Computed values

Crystal  Symmetry  Case  Theory  a_iso(¹⁷O) [MHz]  ¹⁷O anisotropic hfi parameter (A∥ − a)/2 [MHz]  ¹⁷O CQ [MHz]  Local spin population from Voronoi analysis [electrons]
α-Al2O3  R-3c  Hf on Al's site next to N on O's site, charge +1, spin 1/2, about C1 symmetry, nucleus: O with 4 Al at 1.87 to 2.01 Å, 2.73 Å from the atom with the most spin  PBEsol on HSE06 geometries  -3.08  -4.78  2.02  0.028